Simulation summary

Formula  Functional  Remark  Result
P_S in freestanding 1L MoS2 (2H phase, biaxial strain ε = +2%)  r2SCAN+rVV10  a lower bound, as the guest's own compounds aren't counted; not checked against measurements  neutral-defect formation energy (molybdenum-rich, P from black phosphorus) 0.54 eV; neutral-defect formation energy (sulfur-rich, P from black phosphorus) 1.91 eV
Ca substituting for W in free-standing monolayer 2H-WSe2  DFT-HSE06  a lower bound, as the guest's own compounds aren't counted; not checked against measurements  energy of formation when neutral, tungsten-rich, taking calcium from its fcc crystal 2.21 eV; energy of formation when neutral, selenium-rich, taking calcium from its fcc crystal 0.27 eV
free-standing 2H-MoTe2 monolayer containing Fe_Mo beside V_Te  rev-vdW-DF2  a lower bound, as the guest's own compounds aren't counted; not checked against measurements  formation energy of the neutral defect, Mo-rich, relative to body-centred cubic Fe 3.18 eV; formation energy of the neutral defect, Te-rich, relative to body-centred cubic Fe 2.91 eV
Zn substituting for S in free-standing monolayer 2H-WS2  rev-vdW-DF2  not checked against measurements  charge-neutral formation energy using hcp zinc and alpha-sulfur as chemical-potential references 3.98 eV